Calculated properties

Calculations on Ca5GaGe2 (I4/mcm) with r²SCAN yield a V/N of 28.1 Å3/atom. With r²SCAN, we obtain for Zr4TiAl3 (Pmma) an E$_{f}$ of -0.35 eV/atom. Calculations on BaMgRh (P4/nmm) with r²SCAN yield a V/N of 26.3 Å3/atom. With r2SCAN+U, we obtain for Mg$_{2}$MnO$_{2}$(BO$_{3}$) (No. 55) a K/μ of 2.32, a v$_{l}$ of 8.32 km/s, a transverse sound velocity of 4.35 km/s, a v$_{m}$ of 4.87 km/s, a T$_{D}$ of 685 K and a κ$_{ph}$,min of 2.1 W/m-K.